MnAu4 in I4/m
functional: HISS
total magnetic moment per atom: 0.91 μ_B/atom
measured: saturation moment per atom = 0.83 μB (Ni4Mo type, extrapolated to 0 K)